DFT results

At the PET-OMat-S (machine-learned potential) level, Mg4Ta2Pd3Ir3 in P4/mmm, #123 shows a C44 of 86.97 GPa, a Poisson's ratio (Hill) of 0.339, an aggregate compressional wave velocity VP of 4.047 km/s, a transverse acoustic velocity vT in polycrystalline form of 2.000 km/s and a Debye temperature from elastic constants of 265.8 K.
At the DFT (PBEsol) level, K2Mg2SbBi in P4mm, #99 (remark: doubtful) shows a direction-averaged optical dielectric constant of 9.125 and a zero-frequency electronic refractive index (directional average) of 3.021.
According to r2SCAN+D3(BJ), NbPt2SSe5 in P3m1, #156 (at a pressure of 2 GPa) has a volumetric change of -5.065 %.
According to hybrid DFT (HSE06), monoclinic ZrO2 (+1.5% shear deformation between [010] and [100]) has an average electron effective mass of 1.57 m_e.
At the PET-OMAD-S+D3(BJ) (machine-learned potential) level, La2SiBr2 in R-3m, #166 shows a formation energy of -1.44 eV atom⁻¹.
At the DFT-LDA level, Li2MgCl2Br2 in Cmmm, #65 shows a V/N of 19.7 Å³ per atom.
At the hybrid DFT (HSE06) level, Ni4Au2Ag3 in C2/m, #12 shows a magnetization M of 0.44 μB/atom.
According to DFT (r2SCAN), Ti6RuCu in I4/mmm, #139 (remark: doubtful: the average over energy may be far from the value at the Fermi level itself, and can even change the other way) has an electronic density of states near the Fermi level (within about 0.2 eV) of 0.959 states/eV per atom.